compound	space group	functional	result
Ta$_{3}$Sb(PO$_{4}$)$_{6}$	R3	r²SCAN	max. EO coefficient r$_{ij}$ 2.45 pm/V; (n³r)_max 13.7 pm/V; maximum n³r/ε with ε along the applied field 1.28 pm/V
CaZn$_{3}$O$_{4}$	Cm	r²SCAN	max. EO coefficient r$_{ij}$ 1.88 pm/V; (n³r)_max 14.9 pm/V; maximum n³r/ε with ε along the applied field 1.62 pm/V
SrLaAsS	R3m	r2SCAN and r2SCAN+rVV10	max. EO coefficient r$_{ij}$ 3.84 pm/V; (n³r)_max 67.7 pm/V; maximum n³r/ε with ε along the applied field 4.36 pm/V
Sr4Al6O12Te	I-43m	r²SCAN	max. EO coefficient r$_{ij}$ 0.31 pm/V; (n³r)_max 1.56 pm/V; maximum n³r/ε with ε along the applied field 0.18 pm/V; refractive index 1.708
sulvanite copper niobium selenide	-	r²SCAN	max. EO coefficient r$_{ij}$ 0.93 pm/V; (n³r)_max 16.9 pm/V; maximum n³r/ε with ε along the applied field 2.35 pm/V; refractive index 2.635
SrAu$_{2}$SiSe$_{4}$	I222	r2SCAN and r2SCAN+rVV10	max. EO coefficient r$_{ij}$ 4.76 pm/V; (n³r)_max 77.0 pm/V; maximum n³r/ε with ε along the applied field 4.49 pm/V
half-Heusler HfRhSb	F-43m	r²SCAN	max. EO coefficient r$_{ij}$ 0.35 pm/V; (n³r)_max 19.5 pm/V; maximum n³r/ε with ε along the applied field 0.95 pm/V; refractive index 3.817
BaSr3Bi2O	I4mm	r2SCAN and r2SCAN+rVV10	max. EO coefficient r$_{ij}$ 3.05 pm/V; (n³r)_max 75.5 pm/V; maximum n³r/ε with ε along the applied field 4.54 pm/V